DFT results

crystal  space group  functional  remark  formation energy per atom [eV per atom]
MnNi2  #71  RPA@PBEsol  not the ground state; doubtful: it includes the strain energy of another functional's geometry  0.02
MnRhP  #189  rMS-RPBEl  doubtful: it includes the strain energy of another functional's geometry  -0.67
Ir2Ag3Cu2  #12  TM  doubtful: it includes the strain energy of another functional's geometry  0.34
Cr7Pt  #139  MACE-MPA-0 (machine-learned potential)  -  0.07
CdAg3  Pnma  SOGGA  -  -0.05
NbRhCu2Ni2  Imm2  r²SCAN  -  -0.18
ordered Mg0.5Zn0.5CaO2  #25  rev-vdW-DF2  -  -2.53
Ta6FeBi2  P-62m  r2SCAN-L  -  0.32
Nb2Rh2InSb  #122  HSE  -  -0.64
W3ZrS8  #187  rev-vdW-DF2  -  -1.04
Cu2ZrTe3  P21/m  PET-OMat-S (machine-learned potential)  doubtful: it includes the strain energy of another functional's geometry  -0.51
ordered In2S2Se0.5Te0.5  #12  GGA-PBEsol  -  -0.19